V_O–2H complex near the interface of a-La2O3 on a-SiO2 (1.8 Å into the amorphous La2O3 from interface 1) was studied in HSE06 hybrid DFT (remark: one site in one model; the passivant doesn't stay bonded at the defect; its depth differs with its charge), where its total spin moment in charge state +3 equals 1 μB and its max. Hirshfeld spin per atom (La, q = +3) equals 0.27 μB.
Within HSE06 hybrid DFT, Cr_{Ti} in antiferrodistortive SrTiO3 (charge -1, spin 3/2, about C1 symmetry, nucleus: Cr with 6 O at 1.97 to 1.99 Å, part of the defect and with the most spin) (remark: not checked against measurements; some of the distortion may be the host's own; its structure isn't quite that of the measured centre) is found to have a chromium-53 nuclear quadrupole coupling constant (NQCC) of 0.62 MHz.
Sn_6 on Ru(0001) with 1 ML of H in fcc hollows (lowest heaped or upright form) was studied in r2SCAN+rVV10, where its shortest Sn-Sn bond length in the cluster equals 2.93 Å, its nearest-neighbor distance to a surface H atom equals 2.18 Å, its net Bader charge of the cluster equals 1.81 e, its cluster-projected net spin moment, Hirshfeld scheme equals 0.0 μB and its cluster–substrate binding energy excluding the relaxation of the detached cluster (positive = bound) equals 6.45 eV.
Within transition-state theory with Eckart tunneling on ωB97M-V//ωB97X-D3(BJ), the gas-phase protolysis PtH(MeCp)(CH3)2 + H2 → PtH2(MeCp)(CH3) + CH4 (remark: this method missed its lab check on rates; part of the path wasn't followed, so the barrier may be higher) is found to have a decadic logarithm of the fraction of reactive collisions in the infinite-pressure limit at 100 °C of -29.6, a decadic logarithm of the fraction of reactive collisions in the infinite-pressure limit at 200 °C of -24.1, a decadic logarithm of the fraction of reactive collisions in the infinite-pressure limit at 300 °C of -20.4 and a decadic logarithm of the fraction of reactive collisions in the infinite-pressure limit at 400 °C of -17.9.